DFT results

PBEsol run on AlCu8(110) surface in I4/mmm, 10.8 Å film (remark: doubtful) finished: density of states within about 0.2 eV of the Fermi level = 0.394 states/eV per atom
PET-OMAD-S (machine-learned potential) run on AgRhSr4 in C2/c finished: volume = 34 Å³ per atom
r2SCAN run on Hf2Sc7 in P-31m, neutral H at an interstitial site (H_i), 27-atom cell finished: largest shift of a host atom = 0.025 Å
PBEsol run on Al4GaN5 in I-4 finished: bulk modulus = 198 GPa
PBEsol run on CrMo2TiN4 in Cm finished: lattice constant a = 4.873 Å, lattice constant b = 2.814 Å, lattice constant c = 10.87 Å
r2SCAN+D3(BJ) run on MgSO4(100) surface in I-4, 10.4 Å film finished: ionization potential = 8.5 eV
r2SCAN run on Al2CuPt in Fm-3m finished: lattice constant a = 6.026 Å
r2SCAN run on NiPd6Rh in P4/mmm finished: density of states within about 0.4 eV of the Fermi level = 1.158 states/eV per atom, spin polarisation near the Fermi level = -50.87 %, largest spin moment on one atom = 1.211 μB